{"compound": "gaseous acetone", "system": "C atom (bonded to 3 H and C; one of 2 alike), free molecule", "method": "r2SCAN ΔSCF on r2SCAN+rVV10 geometries", "E_B(C 1s) (E_vac = 0, calibrated to one experimental line) [eV]": 291.13, "ΔE_B(C 1s) relative to C bound to 4 H in CH4(g) [eV]": 0.29, "initial-state contribution to the C 1s core-level shift relative to C bonded to 4 H in gas-phase CH4 [eV]": 0.76, "C 1s core-level shift minus its initial-state part, relative to C bonded to 4 H in gas-phase CH4 [eV]": -0.47}
{"compound": "bond scission NH3(a) → NH2(a) + H(a) on Mo(110) with an ethylbenzene adlayer of 1.1 molecules/nm²", "system": "1.75 nm² cell, PhEt: ethylbenzene", "method": "optB88-vdW//rev-vdW-DF2", "remark": "the same calculation in rev-vdW-DF2 missed its lab check on clean surfaces' barriers", "E_a from the adsorbed reactant [eV]": 0.82, "reverse activation barrier from the separately adsorbed products [eV]": 1.66}
{"compound": "bare Si(100), with buckled dimers (p(2×2))", "system": "O atom (bonded to H and C) of intact adsorbed CF3COOH, coverage 0.85 per nm²", "method": "r2SCAN+rVV10", "remark": "at best metastable, as a reacted form is lower", "bond length d(O-H) [Å]": 0.97, "bond length d(O-C) [Å]": 1.39, "vertical distance above the highest heavy atom of the adsorbate-free surface [Å]": 1.8}
{"compound": "h-boron nitride", "system": "W on the B site (WB)", "method": "r2SCAN+rVV10", "Bader charge of the W atom in charge state +2 [e]": 2.27, "Bader charge of the W atom in charge state +1 [e]": 2.00, "Bader charge of the W atom in charge state 0 [e]": 1.79, "Bader charge of the W atom in charge state -1 [e]": 1.62, "Bader charge of the W atom in charge state -2 [e]": 1.40}
{"compound": "aqueous Si–N hydrolysis of the Si(NHSiH3)(OH)2-NHSiH3 cluster model of SiN_x with water as the attacking species", "system": "associative reaction in pure water with 3 more waters included explicitly, alternative to the lowest route found", "method": "r2SCAN-D4/SMD//B3LYP-D4", "remark": "this method missed its lab check; ωB97M-V's Si-N barriers are far below those from measured etch rates", "maximum Gibbs energy rise from the reactants or any minimum to a later transition state at 25 °C [kJ mol⁻¹]": 85.8}
{"compound": "Cl at the Σ3 (112)[1-10] symmetric tilt grain boundary in fcc Cu", "system": "substituting for Cu 0.2 Å from the boundary plane, one solute atom per 0.63 nm²", "method": "r2SCAN", "remark": "this method missed its lab check", "impurity segregation energy with respect to the substitutional position in bulk Cu (negative = attractive) [eV]": -0.67}
{"compound": "amorphous phase of InGaZnO4 (270 K/ps quench)", "system": "Zn atom (neighbours O at 1.96, 2.10, 2.17 and 2.19 Å; H at 1.65 Å; nearest metal Ga at 2.84 Å; 1.65 Å from the defect) at interstitial H (charge -1; as H on metal; nearest metals Zn at 1.6 Å, In at 1.9 Å, Zn at 2.9 Å, In at 3.1 Å and Ga at 3.2 Å)", "method": "HSE06 on r2SCAN geometries", "remark": "such values missed their lab check; a learned potential made the glass; usually not the lowest form at this charge", "⁶⁷Zn NMR quadrupolar coupling parameter C_Q [MHz]": -26.4, "electric-field-gradient (EFG) asymmetry η": 0.87}
{"compound": "reaction Al(CH3)(Cp)* → Al(Cp)* + CH3* on Al-terminated Al3Ti(110)", "method": "harmonic transition-state theory on optB88-vdW//rev-vdW-DF2", "remark": "the same calculation in rev-vdW-DF2 missed its lab check on barriers", "200 °C forward rate constant, log10(k/s⁻¹)": 11.6, "300 °C forward rate constant, log10(k/s⁻¹)": 11.8, "400 °C forward rate constant, log10(k/s⁻¹)": 11.9, "log10 of the reverse rate constant in s⁻¹ at 300 °C, per site at unit coverages": 11.2}
{"compound": "nitrogen in-diffusion at Ir(111)", "system": "nitrogen coverage 1.7 nm⁻², from the most favorable site on the surface to the most favorable one at most 2.15 Å beneath it", "method": "r2SCAN+rVV10 on rescaled rev-vdW-DF2 geometries", "energy barrier for the entire pathway, neglecting zero-point vibrational energy [eV]": 2.11}
{"compound": "gas-phase reaction Al(N(CH3)2)2(EtCp) → Al(cyclo[C(CH2)CHCHCHCH])(N(CH3)2)2 + CH3", "method": "ωB97M(2)//PBE0-D3(BJ)", "remark": "not checked against measurements", "heat of reaction, ΔH, at 298 K [kJ mol⁻¹]": 330.4}
{"compound": "amorphous Al2O3 with 7.2 OH per nm²", "system": "reaction MoCp2H2 → MoH(C5H5)2* + H* (MoCp2H2 = bis(cyclopentadienyl)dihydridomolybdenum), 1.11 nm² cell, gas at 10 Pa", "method": "transition-state theory on optB88-vdW//r2SCAN+rVV10", "remark": "r2SCAN+rVV10 missed its lab check on sticking probabilities; one patch of a glass that a learned potential made; the slab has a lower form; with estimated vibrations", "lg(k/s⁻¹) for the reaction starting from the adsorbed state, 250 °C": -5.5}
{"compound": "bare TiN(100) slab", "system": "reaction RuO4 → RuO3* + O* at a full inhibitor layer of CF3COOH (bound by CF3COOH → C2O2F3* + ½ H2; 5.6 per nm²), less one molecule per cell,, 1.78 nm² surface unit cell", "method": "rev-vdW-DF2//r2SCAN+rVV10", "remark": "not checked against measurements", "TS energy relative to separated reactants [eV]": -2.35, "E_TS − E_IS, with the adsorbed state as initial state (IS) [eV]": 0.99, "increase in TS energy caused by the inhibitor, relative to the uninhibited surface, each at its best site [eV]": 3.27, "E(adsorbed products) − E(separated reactants) [eV]": -2.58}